DFT results

DFT-r2SCAN run on Ge [Fd-3m], interstitial Li at the Lomer edge dislocation, Burgers vector 1/2⟨110⟩, line along ⟨110⟩, glide plane (001), core structure: 5/7 ring, one defect per 16.1 Å of line (remark: the crystal between the cell's cores is strongly sheared) finished: nearest-neighbour distance of Li in the bulk, charge state +1 = 2.54 Å, net charge on the lithium atom from Löwdin population analysis, for the bulk defect with total charge +1 = 0.75 e